Simulation summary

compound  space group  theory  E_form [eV per atom]
Ga4SnGeS2  I-4  r2SCAN  -0.31
ReIrAl3  I41/amd  r2SCAN  -0.61
Mn4Lu4B13C3  Pm  r2SCAN  -0.55
RuCoCaSi2  Cmme  r2SCAN  -0.65
ZnGe(BO3)2  R-3  r2SCAN  -2.16
VAg3Se4  P-43m  r2SCAN  -0.39
Sn4Pt4Hf3Sc  P-43m  r2SCAN  -1.09
IrAcSe3  Pnma  r²SCAN+rVV10  -1.35